Calculated properties

| Formula | Space group | System | Method | Remark | Result |
|---|---|---|---|---|---|
| OH/H-terminated Ge(100)-(2×1), one of each per dimer, with all OH groups on the same side of the dimer row | - | reaction O-H* + SiH3(NiPr2) → O-SiH3* + HNiPr2 (first ligand exchange), 1.28 nm² supercell | r²SCAN+rVV10 | - | d(H–N) at the TS (bond formed) 1.08 angstrom; d(Si–O) at the TS (bond formed) 2.42 angstrom; TS bond length of the O–H bond that is cleaved 1.53 angstrom; TS bond length of the Si–N bond that is cleaved 1.85 angstrom; lower bound on the magnitude of the imaginary frequency at the transition state 114 cm⁻¹ |
| the gas-phase dissociative electron attachment e⁻ + IrCp(SMe2) → Ir(SMe2) + Cp⁻ | - | - | B2GP-PLYP-D3(BJ)//ωB97X-D3(BJ) | not checked against measurements; a ground state's spin is unsure | thermodynamic energy threshold E<sub>thr</sub> at 0 K 1.91 eV |
| gaseous CrS3 | - | name: chromium trisulfide | ωB97X-D3(BJ) | - | distance from central Cr to ligand S 2.017 angstrom; smallest S–Cr–S bond angle 115 degrees; widest S–Cr–S angle 116 degrees |
| atomic H adsorbed on Al-terminated θ-CuAl2(001) precovered with 5.5 Cl per nm² | - | supercell area of 1.46 nm² | rev-vdW-DF2 | this method missed its lab check on clean surfaces | ΔE<sub>f</sub> (vs. H<sub>2</sub>(g)) -0.03 eV; change in adsorbate binding energy from the clean surface (positive = weakened, negative = strengthened) 0.06 eV |
| a free-standing (100) film of 8 cation layers cut from non-polar orthorhombic (Pbcn) Hf0.5Zr0.5O2 | - | indexed on a 4.9 × 5.7 × 5.2 Å cell, Hf and Zr in alternate planes, bare | r²SCAN+rVV10 | not checked against measurements | out-of-plane distance between metal-ion layers 1 and 2, numbered from each free surface and averaged over the two 2.452 angstrom; out-of-plane distance between metal-ion layers 2 and 3, numbered from each free surface and averaged over the two 2.484 angstrom; out-of-plane distance between metal-ion layers 3 and 4, numbered from each free surface and averaged over the two 2.473 angstrom; out-of-plane distance between metal-ion layers 4 and 5, numbered from each free surface and averaged over the two 2.477 angstrom |
| Ti | P63/mmc | dissolved Co | RPBE on r²SCAN geometries | the same calculation in r2SCAN missed its lab check on differences between solutes; this route is in doubt | equilibrium activation enthalpy of vacancy-assisted diffusion, with its most stable site as the zero of energy 2.63 eV |
| C-doped Σ13 (320)[001] symmetric tilt GB in fcc Cu | - | interstitial impurity, 4.34 impurity atoms per nm² | r²SCAN + Landauer transport | this method missed its lab check on pure metals' clean boundaries; may not be converged | Δγ<sub>GB</sub> (specific resistance change from the clean GB) 0.522 fΩ m²; specific resistance (resistance × area) 0.640 fΩ m²; mean electron reflection probability 42.7 %; Landauer conductance per unit cross-sectional area 0.6677 ×10¹⁵ S/m² |
| Sb_Mo point defect in suspended monolayer 2H-MoTe<sub>2</sub> | - | - | HSE06 | such values missed their lab check | double donor level (+/2+) above E<sub>v</sub> -0.35 eV; double donor level (+/2+) below E<sub>c</sub> 1.92 eV; (+2/+1) transition level referenced to vacuum -5.57 eV; donor level (0/+) above E<sub>v</sub> 0.17 eV; donor ionization energy (0/+) 1.40 eV; (+1/0) transition level referenced to vacuum -5.04 eV |
| HfSb2 | Pnnm | r2SCAN structure, axes c < a < b | HSE06 | - | resistivity–mean free path product for transport along a, constant-λ approximation 141 ×10⁻¹⁶ Ω m²; ρ₀λ product along b (constant mean free path approximation) 71.9 ×10⁻¹⁶ Ω m²; (ρ₀λ)_c, constant mean free path 83.7 ×10⁻¹⁶ Ω m²; ratio λ/⟨σ⟩ of mean free path to direction-averaged conductivity (constant λ) 91.1 ×10⁻¹⁶ Ω m² |
| the gas-phase dissociation Mo(C2H4)(CO)5 → Mo(C2H4)(CO)4 + CO | - | - | B2GP-PLYP-D3(BJ)//ωB97X-D3(BJ) | not checked against measurements | bond dissociation energy D_0 1.53 eV |
| the gas-phase ion-pair formation e⁻ + Ga(hfac) → Ga⁺ + hfac⁻ + e⁻ | - | hfac: hexafluoroacetylacetonato | ωB97M-V//ωB97X-D3(BJ) | not checked against measurements | thermodynamic energy threshold E<sub>thr</sub> at 0 K 6.49 eV |
| methylated amorphous SiO2 (a model of SiOCH), with 2.8 Si-CH3 and 1.4 OH per nm², carrying the product of O-H* + RuCpEt(CO)2 → O-RuEt(CO)2* + CpH | - | reaction RuEt(CO)2* + H2 → RuH(CO)2* + C2H6, 1.45 nm² surface unit cell, gas-phase pressure of 10 Pa | transition-state theory on ωB97M-V//r²SCAN+rVV10 | not checked against measurements; one patch of a glass that a learned potential made; the adsorbed molecule has a nearly broken bond; the slab may have a lower form | log10 of the site-normalised net rate (s⁻¹) at 150 °C, parallel reactions not considered 4.1; log10 of the site-normalised net rate (s⁻¹) at 250 °C, parallel reactions not considered 3.6; log10 of the site-normalised net rate (s⁻¹) at 350 °C, parallel reactions not considered 3.3; log10 of the site-normalised net rate (s⁻¹) at 450 °C, parallel reactions not considered 3.1 |
| gas-phase dissociative ionization e⁻ + GeMe3(OSiH3) → GeMe2(OSiH3) + CH3⁺ + 2 e⁻ | - | - | ωB97M-V//ωB97X-D3(BJ) | not checked against measurements | thermodynamic energy threshold E<sub>thr</sub> at 0 K 13.18 eV |
| intermediate in the aqueous cleavage of the Si-O bond of Si(OCH3)2(CH2OC(O)(CH2CH2CH3))-OCH3 by OH⁻ | - | 3 further explicit waters, etchant at 1 mol/L, associative path; at this point: adduct | ωB97M-V/SMD//B3LYP-D4 | - | Wiberg bond index (WBI) for the Si-O bond to the departing group 0.54; central Si atomic charge (IAO) 1.73 e; IAO charge on the leaving O -0.74 e |
| O diffusion into the Co/Si-terminated CoSi(100) surface | - | 1.3 O nm⁻², initial state: lowest-energy site ≤ 2.15 Å deep, final state: lowest-energy site 2.15–4.3 Å deep | rev-vdW-DF2 + harmonic transition-state theory | not checked against measurements; a lower route may have been missed | log₁₀(k/s⁻¹) at 200 °C -2.1; log₁₀(k/s⁻¹) at 300 °C 0.6; log₁₀(k/s⁻¹) at 400 °C 2.5 |
| neutral Cl atom interacting with a neutral La atom in vacuum | - | state: lowest found, energy reference: free atoms | scalar-relativistic LDA | not checked against measurements | interaction energy at a separation of 1.2 Å 72.69 eV; interaction energy at a separation of 1.3 Å 47.35 eV; interaction energy at a separation of 1.4 Å 30.56 eV; interaction energy at a separation of 1.5 Å 18.88 eV; interaction energy at a separation of 1.6 Å 10.49 eV; interaction energy at a separation of 1.8 Å 0.856 eV |
| zinc-blende GaAs | F-43m | interstitial Ir, net spin 2 μB at charge +1 and 1 μB at charge 0, in a metastable form at charge +1 | HSE06 | the spin is unsure; such values missed their lab check | emission FWHM at 0 K for electron capture in charge state +1 0.08 eV |
| gaseous Co(NH2)(chd)⁻ | - | anion of: amido(1,3-cyclohexadiene)cobalt | ωB97M-V//ωB97X-D3(BJ) | a ground state's spin is unsure | ground-state spin multiplicity (2S + 1) 4 |
| amorphous In2O3 | - | O atom (bonded to 3 In at 2.06 to 2.17 Å), defect-free, quenched sample 4 | r2SCAN | such values missed their lab check; a learned potential made the glass | ¹⁷O quadrupole coupling constant (C_Q) 3.65 MHz; η<sub>Q</sub> 0.18 |
| monoclinic HfO<sub>2</sub> | P2<sub>1</sub>/c | substitutional Se on the O site, O site surrounded by 3 Hf atoms averaging 2.08 Å away, m<sub>tot</sub>(q = +3) = 1 μB, m<sub>tot</sub>(q = +2) = 0 μB | HISS | it has rearranged away from the named sites; one charge is never the lowest (negative U); such values missed their lab check | emission FWHM at 0 K for electron capture in charge state +3 0.47 eV |
| L21 Ni<sub>2</sub>ScAl | - | - | RPBE | not checked against measurements | Drude plasma frequency squared, (ħω_p,D)² 27.1 eV² |
| a shorted capacitor of polar (Pca21) HfO2 (001) between N-ended WN(0001) electrodes | - | 8 cation planes thick, NiAs-type WN strained to fit the film, abrupt single-domain model, polarization counted from cubic fluorite, at the interface that the polarization points away from | r²SCAN+rVV10 | not checked against measurements; the electrode is strained by up to 6.7%; an electrode reconstructed | interfacial O–W contact density (O in the film, W in the electrode) 7.6 per nm²; minimum distance between O in the film and W in the electrode 1.90 angstrom; mean separation of film O and electrode W atoms in contact across the interface 2.02 angstrom; interfacial Hf–W contact density (Hf in the film, W in the electrode) 8.9 per nm²; minimum distance between Hf in the film and W in the electrode 3.21 angstrom; mean separation of film Hf and electrode W atoms in contact across the interface 3.66 angstrom |
| gas-phase fragmentation of the InFBr⁻ anion to F⁻ and neutral InBr | - | - | ωB97M-V//ωB97X-D3(BJ) | not checked against measurements | energy change on dissociation at 0 K 2.69 eV |
| NH<sub>3</sub> adsorbed on a (0001) ruthenium surface already carrying 1.9 ethylcyclopentadienyl ligands per square nanometer | - | supercell area of 1.59 nm² | optB88-vdW//rev-vdW-DF2 | the same calculation in rev-vdW-DF2 missed its lab check on clean surfaces | E<sub>ads</sub> (negative if bound) -0.80 eV |
| bare Mo(110) | - | reaction MoO2Cl2 → MoOCl2* + O* at a full inhibitor layer of CF3COOH (bound by CF3COOH → C2OF3* + O* + ½ H2; 3.9 per nm²), 1.54 nm² cell | r²SCAN+rVV10 | its electronic state is in doubt | shorter of the two reacting Mo-O distances at the TS 2.13 angstrom; TS Mo···O distance, longer reacting contact 2.90 angstrom |
| LaPd2In | P63/mmc | r2SCAN structure | PBEsol + Boltzmann transport with a constant mean free path | the same calculation in r2SCAN missed its lab check | ordinary R<sub>H</sub> at 295 K (H ∥ a, low-field limit, negative if electron-like) -1.81 ×10⁻¹⁰ m³/C; initial slope dρ_H/dB of the ordinary Hall resistivity at 295 K for B ∥ c (negative if electron-like) -1.70 ×10⁻¹⁰ m³/C; ordinary ⟨R<sub>H</sub>⟩ (295 K, B → 0, orientation average) -1.77 ×10⁻¹⁰ m³/C |
| Os on Pt's site in free-standing monolayer 1T-PtSe2 | - | - | r²SCAN+rVV10 with spin–orbit coupling | such values missed their lab check | donor level (0/+) above E<sub>v</sub> -0.14 eV; donor ionization energy (0/+) 1.53 eV; (+1/0) transition level referenced to vacuum -5.89 eV; acceptor ionization energy (-/0) 0.93 eV; acceptor level (-/0) below E<sub>c</sub> 0.46 eV; (0/-1) transition level referenced to vacuum -4.82 eV |
| gas-phase reaction RhCp(cod) → Rh(cod) + Cp | - | cod: 1,5-cyclooctadiene | r²SCAN-D4//PBE0-D3(BJ) | not checked against measurements | BDE at 298 K 382.6 kJ/mol |
| Ti-doped SnO<sub>2</sub> (P42/mnm, 3.12% of Sn sites substituted, 8.6×10²⁰ cm⁻³) | - | non-SOC calculation, ordered array of neutral impurities, host at its undoped r2SCAN lattice constants | LAK on r²SCAN geometries | the same calculation in HSE06 missed its lab check | calculated shift in bandgap energy from the undoped to the doped crystal (host-like band edges) 0.071 eV |
| diamond cubic Si | Fd-3m | Mg on Si's site, in its lowest form at each charge | HSE06 | - | diagonal component of the isotropic elastic dipole tensor, P<sub>11</sub> = P<sub>22</sub> = P<sub>33</sub> (charge state -2, E<sub>F</sub> at VBM, positive for lattice expansion) 6.6 eV |
| a single Ti adatom on Al(111) | - | unreacted with the surface | RPBE | the same calculation in r2SCAN+rVV10 missed its lab check | energy released on adsorbing a free atom from vacuum (positive if exothermic) 2.97 eV |
| the transition state of the gas-phase abstraction Pt(CH3)2(cod) + H → Pt(cyclo[CH2CH2CHCHCH2CHCHCH])(CH3)2 + H2 | - | doublet path; cod: 1,5-cyclooctadiene | ωB97X-D3(BJ) | - | C-H distance (breaking bond) 1.28 angstrom; MBO(C–H) for the breaking bond 0.56; forming H-H bond distance 1.01 angstrom; Mayer bond order of the forming H-H bond 0.42 |